When Ru4Cu3O12 [Im-3] is calculated with r2SCAN+rVV10, the energy of formation is -1.03 eV per atom.
We ran HSE06 hybrid DFT on AgInSn3 [C2/m] (remark: doubtful: it includes the strain energy of another functional's geometry) and found that its energy of formation is 0.12 eV per atom.
When Sc4PtCu2Al [R-3m] is calculated with r2SCAN meta-GGA, the energy of formation is -0.64 eV per atom.
When Sr3Au2Sn2Pb2 [Cm] is calculated with r2SCAN meta-GGA, the energy of formation is -0.66 eV per atom.
When CdZn2S3 [P31m] is calculated with SG4 (remark: doubtful: it includes the strain energy of another functional's geometry), the energy of formation is -0.66 eV per atom.
When Mo4Co3 [P6/mmm] is calculated with GAM, the energy of formation is 0.16 eV per atom.
When HfTiAu2 [C2/m] is calculated with GGA-PBEsol, the energy of formation is -0.46 eV per atom.
When ZrIrAs [P-62m] is calculated with PET-MAD-S 1.6 (machine-learned potential), the energy of formation is -0.91 eV per atom.
We ran TM on Sr4LiHgPd8Sb6 [I-42m] (remark: doubtful: it includes the strain energy of another functional's geometry) and found that its energy of formation is -0.74 eV per atom.
We ran HSE06 hybrid DFT on SrGa4O7 [C2/c] (remark: doubtful: it includes the strain energy of another functional's geometry) and found that its energy of formation is -2.19 eV per atom.
We ran BLYP on Nb2W4Mo3 [P-3m1] (remark: doubtful: it includes the strain energy of another functional's geometry) and found that its energy of formation is -0.03 eV per atom.
When Tl3InSc4O8 [Pm] is calculated with GGA-PBEsol, the energy of formation is -2.36 eV per atom.
When W3P2N [R32] is calculated with r2SCAN meta-GGA, the energy of formation is -0.10 eV per atom.
We ran DFT-LDA on a 2D slab of ZrTiSe2Te2 [P2/m] (1 monolayer) (remark: doubtful: it includes the strain energy of another functional's geometry) and found that its energy of formation is -0.92 eV per atom.
We ran MACE-MPA-0 (machine-learned potential) on La3MnGaS7 [P6_3] (remark: not the ground state) and found that its energy of formation is -1.66 eV per atom.
We ran MACE-MPA-0 (machine-learned potential) on Be3HgTe4 [P-43m] and found that its energy of formation is -0.27 eV per atom.
We ran MACE-MPA-0 (machine-learned potential) on M-TbTaO4 and found that its energy of formation is -3.45 eV per atom.
We ran r2SCAN meta-GGA on RbAg3Se2 [C2/m] and found that its energy of formation is -0.52 eV per atom.
We ran HSE06 hybrid DFT on Cs2TaBr4I2 [I4/mmm] and found that its energy of formation is -1.37 eV per atom.
We ran vdW-DF3-opt2 on Y2SnN [P6_3/mmc] (remark: doubtful: it includes the strain energy of another functional's geometry) and found that its energy of formation is -1.34 eV per atom.
When Sr3AsSb [Pmmn] is calculated with GGA-PBEsol, the energy of formation is -1.08 eV per atom.
When Na3Sr3AsPSb [P-6] is calculated with PBEsol+D3 (remark: doubtful: it includes the strain energy of another functional's geometry), the energy of formation is -0.97 eV per atom.
When NbMoCr3C2 [Cm] is calculated with r2SCAN meta-GGA, the energy of formation is -0.06 eV per atom.
When Ba4Pd4Li3AgZn4 [R3m] is calculated with GGA-PBEsol, the energy of formation is -0.38 eV per atom.